Simulation summary

compound & symmetry & theory & surface energy [J/m2] \\
\hline
(100) Ir$_{7}$Sc$_{4}$Ge$_{6}$ surface & Im-3m, cubic & r²SCAN & 2.10 \\